Computed values

Crystal; Space group; Case; Functional; Lowest static phonon frequency in the supercell at 300 K (SCPH, potential corrected to r2SCAN+U) [cm-1]; Lowest cell-doubling phonon frequency in the static limit (SCPH, 300 K, r2SCAN+U-corrected MLIP) [cm-1]; Static phonon frequency ω of the lowest-lying optical Γ mode at 300 K via SCPH with an r2SCAN+U-corrected ML force field [cm-1]; Static ω(Γ) of the lowest optical branch, if polar (SCPH, T = 300 K, ML potential corrected to r2SCAN+U) [cm-1]; Anharmonicity measure σ at 300 K from SCPH with an r2SCAN+U-corrected potential; Phonon free energy at 300 K by SCPH using a machine-learned potential corrected to r2SCAN+U [meV per atom]
Cs2FeO4; Pnma, no. 62; temperature: 300; self-consistent phonons (a learned potential corrected by r²SCAN+U, on DFT's structure as the potential relaxed it when warm); 21; 21; 36; 36; 0.27; -3.4